1. C2H5CuO4P (space group P21/c): r2SCAN+rVV10 field gradient Vzz (Cu) -13.9 ×10²¹ V/m², field gradient's asymmetry (Cu) 0.42, quadrupole coupling size (Cu) 74.1 MHz, highest NQR line (Cu) 38.1 MHz, field gradient Vzz (P) -2.30 ×10²¹ V/m², field gradient's asymmetry (P) 0.07
2. RuLiCsF6 (space group P312): r2SCAN shifted to the HSE06 gap refractive index at 589 nm (across c) 1.54, refractive index at 589 nm (along c) 1.53
3. InRhEr4 (space group F-43m): r²SCAN field gradient Vzz (Rh) 10.6 ×10²¹ V/m², field gradient's asymmetry (Rh) 0.00, field gradient Vzz (In) 11.0 ×10²¹ V/m², field gradient's asymmetry (In) 0.00, quadrupole coupling size (In) 206 MHz, highest NQR line (In) 34.3 MHz
4. Zn3Pt4CaSr2 (space group P-4m2): r²SCAN plasma frequency 3.79 eV, rms Fermi velocity 5.18 ×10⁵ m/s, resistivity times mean free path 21.7 ×10⁻¹⁶ Ω m², lowest plasma frequency 3.76 eV, highest plasma frequency 3.85 eV, resistivity times mean free path along best axis 19.8 ×10⁻¹⁶ Ω m²
5. C28H24Cd2N6O12 (space group P-1): r2SCAN+rVV10 hole mass (at 8° from a) 2.2 m_e, hole mass (at 15° from c) 18 m_e, hole mass (at 13° from the normal to the ac plane) 45 m_e
6. PdCuSe3 (space group P21/m): r²SCAN absorption of a small sphere in water (400 to 700 nm) 23 μm²/μm³, absorption of a small sphere in water (700 to 1350 nm) 4.7 μm²/μm³
7. YEr2Tl3S6 (space group C2/m): r2SCAN+rVV10 shifted to the HSE06 gap refractive index at 589 nm (along a) 2.73, refractive index at 589 nm (along b) 2.73, refractive index at 589 nm (perpendicular to the ab plane) 2.84
8. SnInAu (space group Pnma): r²SCAN plasma frequency 5.94 eV, rms Fermi velocity 10.1 ×10⁵ m/s, resistivity times mean free path 14.8 ×10⁻¹⁶ Ω m², lowest plasma frequency 5.70 eV, highest plasma frequency 6.08 eV, resistivity times mean free path along best axis 14.2 ×10⁻¹⁶ Ω m²
9. Ir5Ce2B4 (space group Fmmm): r²SCAN plasma frequency 2.23 eV, rms Fermi velocity 2.27 ×10⁵ m/s, resistivity times mean free path 27.7 ×10⁻¹⁶ Ω m², lowest plasma frequency 1.51 eV, highest plasma frequency 3.01 eV, resistivity times mean free path along best axis 18.7 ×10⁻¹⁶ Ω m²
10. Zn3PtY3 (space group Imm2): r²SCAN shear modulus 26.3 GPa, Young's modulus 70.4 GPa, Poisson ratio 0.34, density 7.07 g/cm³, hydrostatic bulk modulus 70.9 GPa, universal anisotropy index 0.60
11. Ir3La8Te4S (space group R-3m): r2SCAN+rVV10 states at the Fermi level 0.75 per eV per atom
12. NdAsS (space group Pnma): HSE06 (remark: 4f levels left out) calculated band gap 0.0 eV
13. Sn3AgBa (space group I4mm): r²SCAN wavelength (dip in reflectance) 480 nm, reflectance (dip in reflectance) 55 %
14. OsGd3O7 (space group Amm2): r²SCAN effective density of valence states at 300 K 5.4e+20 per cm³, distance to the next valence band of its spin 0.13 eV, distance to the valence top of the other spin 0.03 eV
15. CaBi2O4 (space group Fdd2): r2SCAN shifted to the HSE06 gap + spin-orbit coupling refractive index at long wavelengths 2.48, electronic permittivity 6.14, refractive index at 589 nm 2.78, birefringence at long wavelengths 0.181, birefringence at 589 nm 0.340, onset of direct absorption at 1 per μm 1.86 eV
16. In2Zn4Ca3 (space group C2/m): r²SCAN reflectance (450 nm) 53 %, reflectance (550 nm) 63 %, reflectance (633 nm) 68 %, reflectance (650 nm) 70 %
17. In3AgSc2 (space group Pmm2): r²SCAN (remark: metallic, and in good metals electrons carry most of the heat) bulk over shear modulus 1.92, longitudinal sound speed 4.33 km/s, transverse sound speed 2.40 km/s, mean sound speed 2.67 km/s, Debye temperature 285 K, minimum lattice thermal conductivity 0.65 W/(m K)
18. Bi2O3 (space group P21/c): r2SCAN shifted to the HSE06 gap onset of direct absorption at 1 per μm 3.54 eV, calculated onset above band gap 0.20 eV, onset of direct absorption at 10 per μm 4.01 eV, direct absorption at 589 nm 0.00 per μm, efficiency of an ideal solar cell 0.5 μm thick by direct absorption 1.2 %
19. Ru6Ti5Zr (space group Immm): r²SCAN plasma frequency 3.78 eV, rms Fermi velocity 6.13 ×10⁵ m/s, resistivity times mean free path 23.0 ×10⁻¹⁶ Ω m², lowest plasma frequency 3.55 eV, highest plasma frequency 3.93 eV, resistivity times mean free path along best axis 21.7 ×10⁻¹⁶ Ω m²
20. HfAlB4 (space group Immm): r²SCAN energy of formation -0.5 eV per atom
21. CaBaSi2 (space group Amm2): r²SCAN states at the Fermi level 0.30 per eV per atom
22. Pt4Ni3Co2 (space group C2/m): r²SCAN energy of formation -0.1 eV per atom
23. VAgF5 (space group C2/c): r2SCAN+U mean electron mass 33.00 electron masses
24. V4SiC2P (space group P-6m2): r²SCAN field gradient Vzz (Si) -6.38 ×10²¹ V/m², field gradient's asymmetry (Si) 0.00, field gradient Vzz (C) 0.18 ×10²¹ V/m², field gradient's asymmetry (C) 0.00, field gradient Vzz (P) -3.77 ×10²¹ V/m², field gradient's asymmetry (P) 0.00